Calculated properties

Crystal & Symmetry & Theory & Length of lattice vector a [Å] \\
\hline
Nb6PdGa & Pm-3 & DFT-r2SCAN & 5.167 \\